Computed values

Calculations on P6/mmm YGa2(0001) on P21/m V2O5(001) with r2SCAN+rVV10 (remark: this method failed a lab check: work of separation) yield a work of separation of 4.77 J/m².
Calculations on RbIO3 (11-20)/hexagonal MoTe2 (0001) with r2SCAN+rVV10 yield a work of separation of 0.276 J/m², a shortest distance across of 3.12 Å and an interface dipole of -0.0237 eV.
Calculations on Ta2ZrN (No. 129) with r2SCAN yield a net magnetic moment of 0.00 μB per atom.
Calculations on AgAlS2 (101)/InP (110) with r2SCAN+rVV10 yield a work of separation of 0.941 J/m², a shortest distance across of 2.36 Å and an interface dipole of 0.417 eV.
With r2SCAN, we obtain for Al3Ni on amorphous ZrO2 (remark: a learned potential made the glass; this method failed a lab check: effective work function on HfO₂) an effective work function of 3.65 eV.
Calculations on a film of Mo (100) on Ar (111), lattice match 4 with r2SCAN+rVV10 with HSE06 band edges (remark: this method failed a lab check: a barrier's change between two metals on one substrate) yield an electron barrier of 2.75 eV and a hole barrier of 7.66 eV.
Calculations on NbIr (101)/Cu (100), lattice match 3 with r2SCAN+rVV10 yield a work of separation of 3.80 J/m², a shortest distance across of 2.55 Å and a contact potential of -0.310 eV.
With r2SCAN+rVV10 with HSE06 band edges, we obtain for a film of Au (100) on PtGeSe (010) (remark: this method failed a lab check: a barrier's change between two metals on one substrate) an electron barrier of 0.299 eV and a hole barrier of 0.599 eV.
Calculations on PtPd2Li (No. 65) with r2SCAN yield a bulk modulus of 163 GPa.
In experiments on Pd2Si (P-62m), the formation enthalpy is -240 kJ/mol (298 K). With r2SCAN, we obtain for Pd2Si (No. 189) a formation energy of -0.68 eV per atom.
With r2SCAN+rVV10, we obtain for BaO (100)/Bi2Al4O9 (001) a work of separation of 0.798 J/m², a shortest distance across of 2.27 Å and an interface dipole of -1.67 eV.
Calculations on SrTi on amorphous HfO2 with r2SCAN (remark: a learned potential made the glass; this method failed a lab check: effective work function on HfO₂) yield an effective work function of 3.26 eV.
Calculations on calcium-ferrite-type CaGa2O4 (Pnma) with an estimate of the branch point (r2SCAN) yield a height of the branch point above the valence-band top of 3.10 eV.
Calculations on Ta (110)/MgCl2 (0001) with r2SCAN+rVV10 yield a shortest distance across of 3.77 Å and an interface dipole of 0.622 eV.
With r2SCAN+rVV10, we obtain for P-3m1 SrMg2N2(0001) on R-3c Al2O3(0001) a work of separation of 2.25 J/m², a shortest distance across of 1.84 Å and an interface dipole of 0.854 eV.
Calculations on an Y3Ge5/Ga2AsSb (001) Schottky contact with r2SCAN with HSE06 band edges (remark: this method failed a lab check: a barrier's change between two contacts on one III–V crystal; this method failed a lab check: a barrier's change between two nitrides or other such compounds on Si or Ge) yield an electron barrier of -0.0555 eV and a hole barrier of 0.467 eV.